Simulation summary

formula; space group; functional; result
YPbSn; Cmcm; r2SCAN; "average Bader volume per Y atom 17.8 Å3; average Bader volume per Pb atom 31.4 Å3; average Bader volume per Sn atom 33.5 Å3"
Sr2Ni3Al9; C2/c; r2SCAN; "average Bader volume per Sr atom 16.9 Å3; average Bader volume per Ni atom 24.5 Å3; average Bader volume per Al atom 14.1 Å3"
VNi6Ir2; C2/m; r2SCAN; "average Bader volume per V atom 8.6 Å3; average Bader volume per Ni atom 10.6 Å3; average Bader volume per Ir atom 16.4 Å3"
Ba3Bi2; P-3m1; r2SCAN+rVV10; "average Bader volume per Ba atom 33.5 Å3; average Bader volume per Bi atom 64.6 Å3"
Ba2NiAu; Amm2; r2SCAN; "average Bader volume per Ba atom 31.5 Å3; average Bader volume per Ni atom 28.4 Å3; average Bader volume per Au atom 35.1 Å3"
CsAc(CO3)2; C2/c; r2SCAN; "average Bader volume per Cs atom 35.3 Å3; average Bader volume per Ac atom 22.2 Å3; average Bader volume per C atom 3.3 Å3; average Bader volume per O atom 17.1 Å3"
CaY3Pd4; P4/mmm; r2SCAN; "average Bader volume per Ca atom 13.3 Å3; average Bader volume per Y atom 15.6 Å3; average Bader volume per Pd atom 27.8 Å3"
LuAuGe; P63mc; r2SCAN; "average Bader volume per Lu atom 14.7 Å3; average Bader volume per Au atom 25.1 Å3; average Bader volume per Ge atom 20.1 Å3"
Ti2Ni2Rh; P4/mbm; r2SCAN; "average Bader volume per Ti atom 9.4 Å3; average Bader volume per Ni atom 14.2 Å3; average Bader volume per Rh atom 19.1 Å3"
Ba2CaCr2O6; I4/mmm; r2SCAN+U; "average Bader volume per Ba atom 22.4 Å3; average Bader volume per Ca atom 11.4 Å3; average Bader volume per Cr atom 8.9 Å3; average Bader volume per O atom 13.5 Å3"
FrAg(NO3)2; C2/m; r2SCAN; "average Bader volume per Fr atom 40.5 Å3; average Bader volume per Ag atom 21.1 Å3; average Bader volume per N atom 5.2 Å3; average Bader volume per O atom 15.0 Å3"
Mg6Pb2Ge; Immm; r2SCAN; "average Bader volume per Mg atom 8.1 Å3; average Bader volume per Pb atom 60.7 Å3; average Bader volume per Ge atom 53.3 Å3"
RaSrI4; R-3m; r2SCAN+rVV10; "average Bader volume per Ra atom 33.1 Å3; average Bader volume per Sr atom 21.6 Å3; average Bader volume per I atom 52.0 Å3"
SrCaSi; P-62m; r2SCAN; "average Bader volume per Sr atom 22.6 Å3; average Bader volume per Ca atom 16.8 Å3; average Bader volume per Si atom 51.6 Å3"
CrMnIr2; P4/mmm; r2SCAN; "average Bader volume per Cr atom 9.4 Å3; average Bader volume per Mn atom 9.7 Å3; average Bader volume per Ir atom 17.6 Å3"
HfVFe4; F-43m; r2SCAN; "average Bader volume per Hf atom 13.9 Å3; average Bader volume per V atom 12.3 Å3; average Bader volume per Fe atom 13.9 Å3"
Ti5Co4Ga; P4/mmm; r2SCAN; "average Bader volume per Ti atom 10.3 Å3; average Bader volume per Co atom 16.8 Å3; average Bader volume per Ga atom 19.2 Å3"
Ho2Ni3B6; Cmmm; r2SCAN; "average Bader volume per Ho atom 13.3 Å3; average Bader volume per Ni atom 11.3 Å3; average Bader volume per B atom 8.9 Å3"
CaLa2P; R-3m; r2SCAN+rVV10; "average Bader volume per Ca atom 44.3 Å3; average Bader volume per La atom 33.8 Å3; average Bader volume per P atom 30.8 Å3"
Ba3Rh2Al3; Pnma; r2SCAN; "average Bader volume per Ba atom 28.6 Å3; average Bader volume per Rh atom 34.5 Å3; average Bader volume per Al atom 19.4 Å3"
LiMgRhO4; Imma; r2SCAN; "average Bader volume per Li atom 3.3 Å3; average Bader volume per Mg atom 4.5 Å3; average Bader volume per Rh atom 10.3 Å3; average Bader volume per O atom 14.3 Å3"
CaPd6In6; Immm; r2SCAN; "average Bader volume per Ca atom 14.2 Å3; average Bader volume per Pd atom 19.2 Å3; average Bader volume per In atom 19.9 Å3"
H2SeO3; P212121; r2SCAN+rVV10; "average Bader volume per H atom 1.5 Å3; average Bader volume per Se atom 14.5 Å3; average Bader volume per O atom 16.0 Å3"
Cu2Ti3O8; C2/m; r2SCAN; "average Bader volume per Cu atom 9.9 Å3; average Bader volume per Ti atom 6.8 Å3; average Bader volume per O atom 12.6 Å3"